Relaxed structures from a DFT study of an O vacancy near the interface of amorphous ZrO2 on amorphous SiO2

They can include metastable forms and reference structures, such as a clean host or a free molecule. Learned potentials proposed many of the starting structures, and made any amorphous part.

A periodic cell (O149Si35Zr40), relaxed in HSE06:
224
Lattice="11 0 0 0 11 0 0 0 24.5741" pbc="T T T"
O 7.043 3.705 0.017
Si 8.013 2.398 0.114
Zr 8.008 7.383 0.118
Zr 3.266 10.817 0.263
O 0.711 8.757 0.482
O 1.177 3.318 0.596
O 7.071 1.271 0.869
Zr 4.297 7.647 0.942
O 9.302 2.834 1.037
Zr 10.582 4.699 1.161
O 6.217 8.015 1.224
O 1.578 0.311 1.299
Zr 10.773 10.379 1.314
O 9.002 8.755 1.405
O 8.694 5.884 1.5
Zr 7.262 10.134 1.494
O 3.95 0.924 1.912
O 9.033 0.169 2.031
O 3.369 9.307 1.952
Zr 2.204 2.159 2.124
O 0.626 5.919 2.329
O 3.436 6.74 2.54
O 4.164 3.407 2.555
Zr 5.649 1.997 2.747
O 0.189 1.574 2.993
O 7.375 3.047 2.983
O 0.195 9.143 2.979
O 5.841 10.848 2.956
Zr 9.26 1.939 3.127
O 9.805 4.174 3.232
Zr 7.869 5.019 3.202
Zr 1.664 7.7 3.308
O 7.525 9.164 3.322
Zr 9.33 8.313 3.436
O 1.611 3.566 3.48
Zr 3.716 10.507 3.561
Zr 3.958 5.088 3.737
O 5.947 5.514 3.678
O 2.536 1.056 3.981
O 8.327 6.683 4.347
O 8.204 0.639 4.417
Zr 0.371 5.05 4.377
O 10.921 7.165 4.474
O 2.725 8.827 4.571
O 5.336 1.741 4.675
O 2.191 6.033 4.673
Zr 6.707 10.135 4.896
Zr 1.128 2.053 5.069
O 9.994 2.395 5.244
O 9.249 9.109 5.349
O 4.71 10.201 5.261
O 3.871 3.913 5.412
O 7.613 4.443 5.481
O 6.177 8.209 5.532
O 0.286 0.217 5.711
O 4.496 6.322 5.67
Zr 6.551 6.255 5.73
O 1.251 3.936 5.896
O 10.163 5.351 6.067
Zr 9.214 0.418 6.152
Zr 4.154 8.406 6.243
Zr 9.833 7.358 6.3
Zr 4.463 2.222 6.436
Zr 9.041 3.686 6.627
O 2.43 1.659 6.709
Zr 2.758 5.185 6.69
O 7.318 10.702 6.756
O 8.062 6.778 7.14
O 0.468 8.098 7.223
Zr 0.894 10.141 7.24
O 8.402 1.879 7.263
O 2.825 9.723 7.431
O 4.899 0.575 7.644
O 3.171 7.038 7.566
O 5.932 2.892 7.694
O 9.876 10.375 7.832
O 3.443 3.697 8.039
O 5.109 8.749 8
O 1.253 5.541 8.126
O 0.082 3.042 8.171
O 5.835 5.767 8.242
Zr 6.788 0.994 8.338
O 8.863 4.292 8.548
Zr 1.867 2.253 8.643
O 0.998 0.414 8.784
Zr 1.673 7.438 8.909
Zr 7.816 6.04 9.068
Zr 4.03 10.357 9.079
Zr 5.14 4.006 9.376
Zr 10.855 4.641 9.369
O 9.814 6.515 9.408
Zr 4.921 7.37 9.45
O 3.385 1.294 9.667
O 6.093 10.452 9.719
O 8.443 1.097 9.767
O 3.202 8.51 9.767
O 0.432 8.93 9.759
Zr 10.164 10.771 9.83
O 6.957 7.611 9.926
O 3.817 5.794 10.082
O 6 2.211 10.172
O 6.931 4.604 10.305
O 1.423 3.562 10.446
O 1.104 6.277 10.621
Zr 7.99 2.863 10.749
O 9.088 9.275 10.8
O 9.847 3.704 11.017
Zr 10.437 7.656 11.079
Zr 7.077 9.371 11.124
O 10.893 0.95 11.19
O 4.022 3.648 11.175
O 5.138 8.326 11.432
O 3.906 10.574 11.444
Zr 4.194 1.667 11.576
Zr 2.631 5.088 11.615
Zr 0.277 2.638 12.05
O 8.999 6.599 12.074
Si 4.211 9.287 12.368
O 7.37 10.86 12.356
O 2.389 1.889 12.562
O 7.909 2.381 12.622
O 0.401 7.799 12.773
O 5.473 1.565 13.047
O 7.29 8.161 13.131
Si 7.023 1.158 13.241
O 1.012 4.358 13.164
O 3.503 5.89 13.22
O 2.969 8.664 13.187
Si 8.418 7.013 13.495
O 5.254 9.712 13.57
O 0.303 1.919 13.929
Si 1.794 1.338 14.001
O 1.761 10.752 13.984
O 7.746 5.82 14.346
Si 0.077 7.553 14.325
Si 6.216 8.645 14.297
O 9.476 7.767 14.471
Si 2.269 9.338 14.501
O 9.672 4.129 14.572
Si 0.27 4.533 14.636
Si 4.369 6.029 14.572
O 5.403 7.296 14.591
O 7.373 0.89 14.795
O 5.088 4.583 14.772
O 0.421 6.108 14.91
O 1.007 8.577 15.138
O 2.763 1.837 15.164
Si 8.397 4.746 15.377
O 7.123 9.349 15.436
O 3.354 9.467 15.682
O 7.226 3.743 15.903
Si 7.703 10.812 15.933
O 0.827 3.85 15.987
O 3.593 6.291 15.99
Si 5.611 3.804 16.098
O 4.994 2.325 16.325
O 9.261 0 16.367
Si 3.47 1.866 16.609
O 8.97 5.471 16.699
O 0.378 1.439 17.045
Si 3.474 9.867 17.234
O 6.952 0.07 17.336
Si 1.002 2.934 17.301
O 3.344 0.456 17.361
O 5.025 4.603 17.395
Si 4.334 6.074 17.423
O 2.601 2.867 17.539
Si 9.984 0.801 17.589
O 5.623 7.007 17.693
O 4.931 9.492 17.753
O 2.455 9.016 18.147
O 9.141 2.07 18.206
Si 9.053 5.481 18.316
Si 6.276 10.06 18.383
O 3.268 6.459 18.573
O 0.284 3.484 18.65
O 10.224 6.534 18.7
O 7.17 8.753 18.763
O 10.244 10.77 18.809
O 7.711 6.09 18.956
Si 6.601 7.237 18.953
Si 9.698 3.356 19.074
Si 2.683 7.831 19.234
O 5.973 10.931 19.7
O 1.297 7.485 19.908
Si 10.733 7.235 20.052
O 10.024 8.659 20.349
Si 9.887 10.26 20.298
O 5.892 7.069 20.395
O 3.67 8.387 20.407
O 9.492 3.062 20.68
O 8.383 10.661 20.715
Si 6.961 0.392 20.877
O 7.145 1.986 20.893
O 10.458 6.22 21.295
Si 4.695 7.562 21.35
O 10.877 10.991 21.356
Si 8.238 2.869 21.698
O 3.865 6.315 21.954
O 7.601 4.301 22.067
O 6.25 10.978 22.258
O 5.354 8.502 22.514
Si 0.39 0.399 22.822
O 0.953 1.933 22.815
Si 10.642 6.657 22.846
O 1.009 7.583 22.772
O 5.102 4.246 22.939
O 2.519 4.168 23.018
O 8.526 2.131 23.14
Si 3.8 5.187 23.125
O 1.683 10.346 23.137
Si 6.62 4.63 23.317
O 9.389 7.522 23.319
Si 6.075 9.749 23.257
O 6.775 6.158 23.734
Si 1.554 8.747 23.713
Si 1.925 2.85 23.75
O 10.756 5.438 23.918
O 10.396 0.098 24.029
O 7.463 9.378 24.004
O 3.129 8.688 24.092
O 3.057 1.843 24.333
O 3.862 5.976 24.526
O 5.22 10.268 24.549

A periodic cell (O150Si35Zr40), relaxed in r2SCAN:
225
Lattice="11 0 0 0 11 0 0 0 24.5741" pbc="T T T"
O 7.071 3.681 0.109
Zr 8.057 7.376 0.112
Si 8.043 2.367 0.195
Zr 3.276 10.767 0.263
O 0.77 8.666 0.503
O 1.21 3.304 0.591
O 7.081 1.242 0.933
Zr 4.34 7.595 0.933
O 9.353 2.809 1.085
Zr 10.616 4.696 1.178
O 1.568 0.286 1.337
O 6.258 8.028 1.264
Zr 10.786 10.297 1.297
O 8.727 5.813 1.422
O 9.045 8.708 1.456
Zr 7.306 10.102 1.525
O 3.966 0.883 1.905
O 3.387 9.263 1.946
O 9.098 0.168 2.059
Zr 2.242 2.166 2.132
O 0.599 5.979 2.38
O 4.186 3.357 2.497
O 3.442 6.705 2.529
Zr 5.694 1.961 2.696
O 5.864 10.82 2.947
O 7.42 3.006 2.984
O 0.232 9.138 3.029
O 0.277 1.678 3.072
Zr 7.845 4.997 3.121
Zr 9.321 1.953 3.178
O 9.827 4.196 3.265
Zr 1.695 7.688 3.311
O 7.605 9.206 3.392
O 1.743 3.675 3.491
O 5.913 5.472 3.609
Zr 9.389 8.31 3.558
Zr 3.72 10.495 3.562
Zr 3.898 5.013 3.702
O 2.62 1.109 4.03
O 8.307 6.651 4.268
Zr 0.355 5.095 4.446
O 8.276 0.643 4.464
O 10.945 7.18 4.629
O 2.742 8.841 4.586
O 5.447 1.734 4.666
O 2.219 6.063 4.707
Zr 6.726 10.195 4.924
Zr 1.174 2.108 5.102
O 10.022 2.454 5.305
O 4.726 10.245 5.264
O 3.887 3.923 5.428
O 7.586 4.42 5.443
O 6.209 8.251 5.497
O 9.305 9.065 5.503
O 0.33 0.244 5.696
Zr 6.602 6.288 5.65
O 4.553 6.32 5.752
O 1.275 3.987 5.95
Zr 9.28 0.434 6.208
O 10.166 5.36 6.19
Zr 4.183 8.427 6.24
Zr 4.505 2.215 6.381
Zr 9.874 7.358 6.552
O 2.458 1.693 6.748
Zr 8.969 3.727 6.666
Zr 2.801 5.238 6.741
O 7.383 10.684 6.804
O 7.999 6.693 7.191
Zr 1.011 10.148 7.203
O 8.453 1.885 7.321
O 2.939 9.836 7.293
O 0.563 8.135 7.4
O 4.947 0.612 7.596
O 3.195 7.095 7.649
O 5.993 2.903 7.666
O 9.999 10.421 7.902
O 5.127 8.821 7.982
O 3.456 3.75 8.073
O 0.076 2.996 8.234
O 1.292 5.544 8.238
Zr 6.832 0.986 8.349
O 5.739 5.745 8.49
O 8.83 4.287 8.642
Zr 1.9 2.282 8.703
O 1.231 0.316 8.853
Zr 3.995 10.486 9.039
Zr 1.734 7.388 9.149
O 9.84 6.644 9.224
Zr 5.189 3.904 9.348
Zr 7.765 6.065 9.282
Zr 10.838 4.633 9.375
Zr 4.857 7.454 9.407
O 3.519 1.462 9.688
O 3.161 8.734 9.732
O 6.059 10.517 9.695
O 8.492 1.038 9.795
O 6.896 7.785 9.754
Zr 10.258 10.761 9.889
O 0.445 8.883 10.042
O 6.077 2.178 10.195
O 3.384 6.168 10.17
O 6.921 4.541 10.39
O 1.424 3.605 10.487
Zr 8.077 2.852 10.729
O 9.058 9.299 10.806
O 0.875 6.275 10.862
Zr 10.263 7.588 11.029
O 10.95 1.081 11.145
O 4.094 3.788 11.146
O 9.861 3.827 11.093
Zr 7.035 9.44 11.077
O 5.131 8.356 11.39
O 8.455 6.476 11.466
O 3.995 10.683 11.49
Zr 4.275 1.761 11.637
Zr 2.606 5.119 11.697
Zr 0.263 2.725 12.146
Si 4.213 9.319 12.336
O 7.305 10.883 12.372
O 2.433 2.029 12.533
O 8.043 2.371 12.619
Si 8.34 6.839 13.048
O 2.87 8.68 12.973
O 5.558 1.692 13.124
O 7.344 8.146 13.101
O 3.557 5.966 13.233
O 9.924 7.364 13.164
Si 7.099 1.206 13.269
O 1.095 4.418 13.283
O 5.211 9.605 13.607
O 0.364 1.835 13.942
Si 1.918 1.45 13.996
O 2.168 10.886 14.039
O 7.876 5.739 14.11
Si 6.276 8.601 14.31
Si 2.189 9.316 14.32
O 9.773 4.105 14.48
O 0.714 8.753 14.453
Si 4.399 6.026 14.6
Si 0.317 4.662 14.731
O 5.517 7.225 14.669
O 7.528 0.925 14.791
O 5.072 4.553 14.769
Si 10.577 7.64 14.777
O 0.393 6.245 14.991
O 2.816 2.193 15.09
Si 8.463 4.71 15.253
O 7.087 9.419 15.422
O 9.36 7.991 15.635
O 3.097 9.112 15.64
O 7.251 3.766 15.807
Si 7.804 10.808 15.917
O 3.542 6.253 15.973
Si 5.644 3.833 16.11
O 0.809 3.942 16.094
O 5.003 2.367 16.429
O 9.365 10.946 16.356
Si 3.441 1.932 16.555
O 9.099 5.374 16.567
O 3.098 0.417 16.973
O 0.396 1.459 17.047
Si 3.388 9.836 17.059
O 7.07 0.2 17.301
Si 0.99 2.954 17.361
O 5.138 4.738 17.384
Si 4.237 6.103 17.435
O 4.925 9.808 17.466
Si 10.082 0.678 17.611
O 2.597 2.853 17.596
O 5.302 7.267 17.771
Si 8.983 5.726 18.126
O 2.546 9.017 18.164
Si 6.187 10.311 18.291
O 9.217 1.833 18.389
O 7.671 6.543 18.434
O 3.095 6.362 18.565
O 0.255 3.444 18.731
O 10.266 6.546 18.651
O 6.94 8.988 18.837
O 10.419 10.595 18.776
Si 6.466 7.45 18.873
O 8.802 4.356 18.962
Si 2.674 7.805 19.235
Si 9.745 3.101 19.261
O 5.893 0.218 19.595
O 1.258 7.622 19.927
Si 10.712 7.234 20.035
Si 9.88 10.205 20.255
O 5.985 7.012 20.366
O 3.734 8.289 20.381
O 9.893 8.595 20.381
O 8.38 10.745 20.53
Si 6.953 0.454 20.792
O 9.641 2.828 20.872
O 7.159 2.037 20.984
O 10.493 6.175 21.26
Si 4.772 7.481 21.335
O 10.856 10.908 21.357
Si 8.314 2.804 21.812
O 3.946 6.229 21.94
O 6.289 10.881 22.144
O 7.759 4.274 22.199
O 5.411 8.425 22.513
Si 0.387 0.33 22.812
O 0.954 1.868 22.83
Si 10.682 6.593 22.818
O 1.054 7.515 22.76
O 2.572 4.098 22.994
O 5.184 4.179 22.955
Si 3.862 5.109 23.119
O 1.688 10.283 23.144
O 8.532 2.031 23.243
Si 6.115 9.716 23.216
O 9.438 7.476 23.308
Si 6.685 4.596 23.379
Si 1.94 2.801 23.742
Si 1.593 8.673 23.712
O 6.776 6.136 23.784
O 10.807 5.381 23.899
O 10.39 0.013 24.019
O 7.499 9.371 24.001
O 3.173 8.624 24.072
O 3.072 1.796 24.331
O 3.898 5.903 24.525
O 5.233 10.271 24.479

A periodic cell (O299Si70Zr80, charge +2), relaxed in HSE06:
449
Lattice="11 11 0 -11 11 0 0 0 24.5741" pbc="T T T"
Zr -2.964 7.376 0.112
O -3.926 14.704 0.134
O 7.033 14.684 0.102
Zr 3.256 10.786 0.248
Si -2.955 13.398 0.213
Si 7.993 13.364 0.203
Zr -2.97 18.383 0.158
Zr -7.671 10.799 0.256
O 0.729 8.703 0.416
O 1.211 3.285 0.568
O 1.217 14.318 0.601
O 0.775 19.779 0.592
Zr 4.305 7.639 0.894
O 7.023 12.241 0.929
O -3.893 12.26 0.924
Zr -6.67 7.6 0.965
O -1.7 2.8 1.092
O -1.643 13.823 1.09
Zr -0.398 4.648 1.156
O -4.753 8.041 1.23
Zr -0.226 10.293 1.247
Zr -0.383 15.705 1.195
O 6.215 8.044 1.26
O -9.335 11.299 1.32
O 1.534 11.303 1.289
O -2.284 5.832 1.435
O -1.975 8.735 1.41
Zr -0.17 21.448 1.419
Zr -3.707 10.124 1.511
Zr 7.261 10.087 1.526
O -2.27 16.833 1.49
O -2.01 19.7 1.465
O 3.351 9.273 1.907
O -6.995 11.933 1.911
O 3.928 11.873 1.899
O -7.535 9.304 1.951
O 9.009 11.143 2.049
O -1.891 11.165 2.042
Zr -8.76 13.146 2.111
Zr 2.221 13.154 2.138
O 0.62 5.889 2.331
O 0.621 16.95 2.375
O 3.453 6.71 2.495
O 4.163 14.34 2.514
O 3.419 17.714 2.545
O -6.834 14.413 2.575
Zr 5.652 12.94 2.713
Zr -5.327 13.002 2.765
O 0.163 1.427 2.936
O 0.22 9.088 2.946
O 5.812 10.8 2.95
O -5.116 10.86 2.971
O -3.576 14.03 3.013
O 7.362 13.994 2.973
O 0.197 20.156 3.047
Zr -3.165 4.968 3.099
O 0.261 12.69 3.077
Zr -1.741 1.903 3.159
O -1.224 4.155 3.232
Zr -1.694 12.936 3.159
Zr -3.095 16.006 3.205
Zr 1.666 7.635 3.279
O -3.429 9.184 3.333
O -1.152 15.184 3.275
Zr 1.673 18.707 3.329
O 7.547 9.177 3.391
O 1.509 3.489 3.458
Zr -1.643 8.294 3.458
Zr 3.679 10.463 3.544
O 1.754 14.657 3.499
Zr -1.652 19.318 3.509
O -5.107 5.468 3.599
Zr -7.249 10.506 3.559
Zr 4.006 5.11 3.739
Zr 3.867 16.001 3.703
O -5.015 16.518 3.674
O -8.439 12.062 3.977
O 2.568 12.06 4.003
O -2.718 6.645 4.24
O -2.659 17.674 4.343
Zr 0.345 5.012 4.376
O -2.74 11.634 4.433
Zr 0.387 16.082 4.429
O -0.093 7.126 4.498
O 2.726 8.78 4.537
O 8.207 11.61 4.458
O 2.195 5.995 4.641
O -8.25 8.834 4.569
O -0.049 18.181 4.564
O 5.382 12.698 4.673
O -5.632 12.753 4.689
O 2.209 17.05 4.712
Zr -4.265 10.148 4.905
Zr 6.669 10.161 4.91
Zr 1.14 2.027 5.069
Zr 1.15 13.076 5.086
O -0.998 2.372 5.226
O -6.259 10.205 5.254
O 4.668 10.192 5.251
O -0.992 13.427 5.299
O 3.856 3.902 5.394
O -3.442 4.407 5.416
O -1.746 9.039 5.384
O 3.899 14.929 5.438
O -1.693 20.091 5.438
O -4.805 8.229 5.506
O 6.172 8.223 5.538
O -3.368 15.451 5.497
Zr -4.453 6.266 5.557
O 4.516 6.308 5.66
O -10.695 11.195 5.716
O 0.291 11.24 5.724
Zr -4.413 17.28 5.719
O 4.521 17.33 5.732
O 1.247 3.92 5.888
O 1.275 14.957 5.937
O -0.882 5.302 6.055
O -0.801 16.373 6.149
Zr 4.137 8.39 6.222
Zr 9.246 11.357 6.174
Zr -1.778 11.474 6.19
Zr -1.19 7.305 6.336
Zr -6.821 8.414 6.259
Zr -6.538 13.234 6.432
Zr 4.479 13.198 6.388
Zr -1.108 18.377 6.426
Zr -2.04 3.657 6.573
Zr 2.746 5.173 6.671
O -8.573 12.649 6.716
O 2.452 12.678 6.715
Zr -1.957 14.723 6.662
Zr 2.788 16.216 6.74
O 7.337 10.637 6.782
O -3.654 10.723 6.767
O -3.027 6.684 7.106
O 0.44 8.084 7.234
Zr -10.016 10.116 7.217
Zr 0.874 10.127 7.237
O -2.93 17.76 7.172
O -8.078 9.801 7.327
O 8.419 12.828 7.259
O -2.607 12.921 7.296
O 2.807 9.723 7.382
O 0.521 19.101 7.393
O 3.157 7.031 7.559
O -6.067 11.589 7.611
O 4.891 11.565 7.612
O 3.137 18.067 7.623
O 5.97 13.845 7.665
O -5.083 13.911 7.709
O 9.945 10.338 7.87
O -1.121 10.412 7.85
O 3.415 3.7 8.027
O -5.876 8.73 8.029
O 5.07 8.761 7.983
O 1.216 5.542 8.085
O 3.46 14.714 8.062
O 0.081 2.982 8.185
O 0.064 14.028 8.217
Zr 6.801 11.924 8.311
Zr -4.21 12.01 8.347
O 1.28 16.508 8.284
O -5.191 16.773 8.272
O -2.153 4.271 8.495
O -5.319 5.724 8.462
Zr 1.858 2.224 8.65
Zr 1.88 13.267 8.641
O -2.15 15.304 8.616
O -9.9 11.301 8.827
O 1.051 11.401 8.789
Zr 1.648 7.421 8.906
Zr -6.971 10.413 9.046
Zr 3.976 10.379 9.035
Zr -3.244 6.008 9.067
Zr -3.25 17.041 9.12
Zr 1.716 18.356 9.142
Zr -0.17 4.627 9.315
Zr 5.198 14.877 9.322
O -1.251 6.51 9.36
Zr 4.864 7.39 9.427
Zr -5.899 14.999 9.37
Zr -0.178 15.605 9.417
O -1.203 17.583 9.383
Zr -6.149 7.395 9.477
O 3.159 8.55 9.748
O -7.847 8.668 9.73
O 0.392 8.921 9.745
O 6.031 10.443 9.686
O -4.915 10.464 9.71
O 8.435 11.982 9.744
O 3.418 12.345 9.665
O -7.565 12.35 9.655
Zr -0.829 10.767 9.842
O -2.546 12.105 9.788
O -4.093 7.589 9.945
O 6.892 7.65 9.886
Zr 10.195 10.688 9.854
O 0.406 19.82 10.045
O 3.734 5.824 10.054
O 6.029 13.144 10.177
O -5.006 13.205 10.185
O 3.369 17.13 10.187
O -4.017 4.51 10.281
O -4.125 15.592 10.313
O 1.411 3.57 10.428
O 1.411 14.545 10.487
O 1.036 6.265 10.587
Zr 8.054 13.794 10.692
Zr -3.026 13.871 10.739
O 9.025 9.213 10.816
O -1.947 9.297 10.793
O 0.874 17.248 10.912
O -1.156 3.734 10.984
Zr -0.629 7.643 11.041
O -0.156 0.988 11.135
Zr -3.961 9.364 11.106
Zr 7.005 9.394 11.082
O -1.152 14.669 11.066
O 4.066 14.738 11.094
Zr -0.749 18.544 11.085
O -0.064 11.907 11.227
O -6.99 14.675 11.176
O -5.929 8.348 11.444
O 5.097 8.348 11.43
O -7.111 10.623 11.461
O 3.918 10.63 11.481
Zr 2.591 5.094 11.588
Zr -6.804 12.693 11.584
Zr 4.245 12.71 11.565
Zr 2.585 16.066 11.68
O -2.348 17.357 11.783
Zr 0.253 2.66 12.033
O -2.093 6.657 12.063
Zr 0.284 13.596 12.067
O 7.332 10.849 12.332
Si -6.878 9.308 12.357
Si 4.196 9.32 12.381
O -3.748 10.839 12.373
O -8.654 12.893 12.502
O 2.451 12.987 12.57
O -3.108 13.367 12.607
O 7.977 13.354 12.572
O 0.364 7.815 12.712
O 7.303 8.123 13.109
O -8.217 8.688 13.065
O -5.557 12.606 13.096
O 5.515 12.615 13.052
O 0.998 4.37 13.162
O 3.495 5.903 13.177
O -3.812 8.188 13.17
O 2.942 8.701 13.19
Si -4.013 12.169 13.233
Si 7.061 12.17 13.208
O 0.996 15.362 13.215
O 3.476 16.883 13.269
Si -2.646 17.88 13.254
Si -2.646 7.066 13.497
O -5.916 9.68 13.642
O 5.254 9.685 13.595
O -1.201 18.63 13.601
O 0.267 1.895 13.89
Si -9.21 12.415 13.977
Si 1.917 12.458 14.036
O 0.377 12.895 13.964
O -9.126 10.836 14.115
O 2.073 10.889 14.158
Si 0.044 7.62 14.269
Si 6.231 8.609 14.286
Si -4.887 8.656 14.339
O -3.294 5.877 14.372
O -1.558 7.832 14.433
Si -8.839 9.316 14.443
O -1.359 4.186 14.471
Si 4.354 6.016 14.528
Si 2.31 9.364 14.538
O -1.339 15.029 14.52
O -3.065 16.909 14.465
Si 0.234 4.6 14.615
O 5.444 7.24 14.558
Si 4.312 17.025 14.635
O -5.664 7.299 14.7
O 7.481 11.891 14.739
Si 0.237 15.503 14.65
O -5.925 15.57 14.744
O -3.584 11.917 14.774
O 0.416 6.181 14.865
O 5.069 15.604 14.854
O 0.767 19.648 14.874
O 0.931 8.716 15.047
O 0.331 17.081 14.995
Si -0.338 18.521 15.017
O -8.266 13.118 15.057
O 2.808 13.16 15.167
Si -2.589 4.791 15.353
O 7.143 9.331 15.416
Si -2.558 15.653 15.394
O -3.972 9.395 15.465
O -7.831 9.207 15.688
O 3.348 9.286 15.772
O 3.566 6.291 15.931
Si -3.318 10.834 15.911
Si 7.656 10.825 15.913
O -3.8 14.735 15.872
O -3.76 3.837 15.979
O 0.709 3.901 15.993
O 0.758 14.857 16.039
O 3.445 17.244 16.01
Si -5.422 14.834 16.1
Si 5.628 14.914 16.21
O -1.73 10.936 16.34
O -1.278 18.649 16.34
O -6.099 13.388 16.406
O 9.17 10.899 16.499
Si -7.659 12.951 16.539
O 4.983 13.451 16.515
O -1.851 5.484 16.608
Si 3.452 12.973 16.631
O -1.856 16.152 16.777
O 0.251 1.467 17.019
Si -7.652 9.899 17.135
O -7.981 11.463 17.051
O 0.322 12.452 17.109
O 6.724 11.237 17.154
O 3.168 11.489 17.166
Si 0.872 2.963 17.293
Si 3.363 9.899 17.259
O -3.978 11.241 17.323
Si 0.966 13.939 17.312
Si 4.333 6.176 17.36
O -5.896 15.739 17.371
O 2.475 2.887 17.538
O 5.07 15.806 17.466
Si 4.153 17.152 17.471
Si -1.677 17.581 17.524
O 5.548 7.226 17.576
O -6.127 9.885 17.561
Si -0.986 11.625 17.585
O 2.537 13.886 17.637
Si 9.977 11.695 17.667
O -5.799 7.337 17.797
O 4.776 9.698 17.94
Si -2.078 5.76 18.171
O -8.511 9.048 18.195
O 2.359 9.073 18.218
O -3.434 6.55 18.344
Si -4.835 10.342 18.339
O -3.036 17.762 18.347
Si 6.149 10.362 18.361
O -1.83 12.841 18.44
O 9.113 12.848 18.438
O 3.248 6.505 18.505
O 3.016 17.41 18.602
O 0.149 3.481 18.657
O -0.857 6.646 18.719
Si 6.619 7.538 18.742
O 7.075 9.089 18.717
O 0.201 14.519 18.693
O -0.54 17.546 18.66
O -4.071 9.003 18.816
O -0.67 10.592 18.771
O 10.391 10.646 18.832
Si -4.595 7.475 18.862
O -2.271 4.389 18.987
Si 2.667 7.839 19.24
Si -1.323 3.131 19.269
Si -1.077 13.884 19.346
Si 2.667 18.862 19.287
O -5.094 11.238 19.648
O 5.976 11.285 19.65
O 1.29 7.455 19.921
Si -0.275 7.225 20.095
Si -0.236 18.261 20.088
O 1.295 18.706 20.066
O 6.038 7.111 20.2
Si -1.116 10.227 20.299
Si 9.889 10.214 20.316
O -5.014 7.04 20.367
O -7.226 8.344 20.376
O 3.72 8.315 20.389
O -1.118 19.595 20.351
O -0.97 8.648 20.486
O -2.627 10.724 20.558
O 8.401 10.746 20.629
Si -4.035 11.463 20.834
O -1.487 14.18 20.822
O -1.357 2.875 20.881
Si 6.995 11.492 20.873
O -3.787 13.054 20.941
O 7.184 13.073 21.026
Si 4.833 7.494 21.24
O -0.543 6.164 21.292
Si -6.218 7.52 21.344
O -0.171 11.1 21.297
O -0.479 17.198 21.291
O -0.129 21.867 21.426
Si -2.665 2.844 21.848
O 4.078 6.186 21.829
Si -2.794 13.919 21.848
O 3.943 17.281 21.949
O -3.223 4.308 22.224
O 6.288 10.918 22.193
O -4.685 10.951 22.199
O -3.389 15.355 22.2
O 5.462 8.426 22.43
O -5.576 8.485 22.494
O 1.042 7.513 22.731
O 0.985 1.876 22.805
Si -0.329 6.59 22.845
Si 0.386 11.393 22.796
O 0.953 12.93 22.815
Si -10.582 11.343 22.864
O 5.18 15.215 22.922
Si -0.342 17.613 22.865
O 0.999 18.565 22.866
O 2.548 4.128 22.956
O 2.579 15.133 23.005
Si 3.83 5.151 23.071
O 1.653 10.309 23.061
O -5.879 15.166 23.06
Si 3.868 16.148 23.121
Si -4.863 9.742 23.232
Si 6.107 9.704 23.209
O -9.279 10.305 23.183
O -2.461 13.141 23.225
O -1.571 7.47 23.328
O 8.53 13.05 23.263
O -1.636 18.433 23.313
Si -4.325 4.612 23.379
Si -4.397 15.634 23.461
Si 1.573 8.706 23.645
Si 1.96 2.815 23.718
O -4.234 6.148 23.785
Si 1.951 13.835 23.752
Si 1.578 19.722 23.798
O -0.203 5.374 23.91
O -0.219 16.384 23.921
O -4.303 17.158 23.878
O 3.144 8.686 24.028
O -3.483 9.379 23.993
O 7.474 9.358 24.015
O -0.625 11.057 23.975
O -7.83 8.64 24.121
O 10.452 11.076 24.103
O -7.9 12.82 24.309
O 3.063 12.802 24.314
O 3.801 6.016 24.425
O 5.192 10.229 24.458
O -5.723 10.303 24.497
O 3.912 16.927 24.528
